{"formula": "tetragonal Sr2Mn2OSe2F2", "sg": "I4/mmm", "xc": "r2SCANh", "r2SCANh band gap [eV]": 2.48, "ΔEg (smallest vertical gap minus band gap, r²SCANh) [eV]": 0.58}